formula & system & functional & remark & log10(rate/s⁻¹) of the lowest-barrier Cl hop to a new site, q = -1, T = 100 °C & log10(rate/s⁻¹) of the lowest-barrier Cl hop to a new site, q = -1, T = 250 °C & log10(rate/s⁻¹) of the lowest-barrier Cl hop to a new site, q = -1, T = 400 °C \\
\hline
interstitial chlorine in amorphous InGaZnO4 quenched at 3 K/ps & site mean & DD-PBE0 + transition-state theory with r2SCAN prefactors & a learned potential made the glass; not checked against measurements; a lower hop is often missed; one hop doesn't show how mobile it is & -2.9 & 1.5 & 4.0 \\